Calculated properties

1. HfSSe (space group P3m1, No. 156), biaxial ε_∥ = -1.2%, (0001) plane: rev-vdW-DF2 total energy per atom referenced to zero strain 3.351 meV per atom, mean in-plane stress σ_∥ (positive = tensile) -1.940 GPa
2. HfZrTa2Si4 (space group Pmmm): optB86b-vdW theoretical band gap 0.00 eV
3. CdY2S4 thiospinel: PBEsol (remark: without LO-TO splitting) ω_max(Γ) 332 cm⁻¹
4. Re3MoS4Te4 (space group R3m, No. 160): PET-MAD-S 1.6 (machine-learned potential) average volume per atom 21.6 Å3/atom
5. ordered In0.5Al0.5As0.5Sb0.5 (space group P3m1, No. 156): PBEsol (remark: without LO-TO splitting) ω_max(Γ) 335 cm⁻¹
6. ordered InTe0.25Se0.5S0.25 (space group P3m1, No. 156): PBE+D3(BJ) enthalpy of formation -0.43 eV atom⁻¹
7. TiNbCSn (space group P3m1), at 0.5 GPa: MACE-MPA-0 (machine-learned potential) average volume per atom 18.0 Å3/atom
8. trigonal Se (space group P3221), +6.75% shear strain between [1-100] and [0001]: PBE+D3(BJ) (remark: without LO-TO splitting) ω_max(Γ) 208 cm⁻¹ [observed: unstrained Se (trigonal selenium, P3121): highest zone-centre phonon = 237 cm⁻¹ (single crystal, A1, Raman)]